m-HfO2, interstitial Ni atom, spin state with total moment 1 μB for defect charge +1 and 0 μB for defect charge 0 by HISS + one-dimensional multiphonon theory with HSE06 coupling (remark: a lower electronic state was found; one vibration describes it poorly; other routes probably dominate; such values missed their lab check badly, and real capture can be far faster) → direct multiphonon capture cross-section at 300 K (electron capture at charge +1) 3.3e-19 cm²
wurtzite GaN (space group P63mc), Li on Ga's site next to Zn on Ga's site, net spin 2 μB at charge -1 and 1 μB at charge -2 by DD-r2SCAN + one-dimensional multiphonon theory with HSE06 coupling (remark: the pair isn't bound at some charges; from an extrapolated curve; near or past the s-wave limit, so it only shows fast capture; such values missed their lab check badly, and real capture can be far faster) → direct multiphonon capture cross-section at 300 K (hole capture at charge -2) 2.1e-14 cm²
3C-SiC (space group F-43m), substitutional Ga impurity at the Si site, spin state with total moment 1 μB for defect charge 0 and 0 μB for defect charge -1 by HISS + one-dimensional multiphonon theory with HSE06 coupling (remark: from an extrapolated curve; near or past the s-wave limit, so it only shows fast capture; such values missed their lab check badly, and real capture can be far faster) → direct multiphonon capture cross-section at 300 K (hole capture at charge -1) 1.2e-12 cm²
zinc-blende GaAs, pair made of a Ga vacancy and an As antisite on the Ga site, spin state with total moment 0 μB for defect charge -1 and 1 μB for defect charge -2 by HISS + one-dimensional multiphonon theory with HSE06 coupling (remark: such values missed their lab check badly, and real capture can be far faster) → direct multiphonon capture cross-section at 300 K (electron capture at charge -1) 6.2e-15 cm²
wurtzite ZnO (space group P63mc), Fe on Zn's site, net spin 5 μB at charge +1 and 4 μB at charge 0 by HISS + one-dimensional multiphonon theory with HSE06 coupling (remark: other routes probably dominate; such values missed their lab check badly, and real capture can be far faster) → direct multiphonon capture cross-section at 300 K (electron capture at charge +1) 1.2e-16 cm², direct multiphonon capture cross-section at 300 K (hole capture at charge 0) 6.8e-23 cm²
β-Si3N4, pair made of a N vacancy and a substitutional C impurity at the Si site, 3-fold Si-coordinated N site, mean distance 1.74 Å, total magnetic moment 1 μB for q = -2 and 0 μB for q = -3, metastable configuration for q = -3 by r2SCAN + one-dimensional multiphonon theory with HSE06 coupling (remark: the same atoms are lower as another defect; the repulsion is overstated; such values missed their lab check badly, and real capture can be far faster) → direct multiphonon capture cross-section at 300 K (electron capture at charge -2) 1.2e-22 cm²